Computed values

Compound & Space group & Case & Theory & Curie-Weiss temperature by the fit to orders [K] \\
\hline
Na2Ni7O14 & P-1 & transition: Néel & r²SCAN+U fit to orders & -16 \\
orthorhombic MgNi2O3 & Immm, #71 & transition: Néel & r²SCAN fit to orders & -448 \\
orthorhombic BiMn2O2(AsO4) & Pnma, #62 & transition: Néel & r²SCAN+U fit to orders & -64 \\